rigid-ion Morse (force field) gives MnO₆Sc₂Zr [R3, no. 146] a GH of 82.51 GPa, a modulus of elasticity (Hill average) of 214.1 GPa, an elastic stiffness constant C11 of 294.2 GPa, an elastic stiffness constant C12 of 130.8 GPa, an elastic stiffness constant C13 of 121.4 GPa and an elastic stiffness constant C33 of 256.6 GPa. PET-OMAD-S (machine-learned potential) predicts that BaMgAgGa [R3m] (+3.6% uniaxial strain along [0001]) has an energy relative to the unstrained structure of 4.133 meV/atom and a uniaxial stress (tension positive) of 1.346 GPa.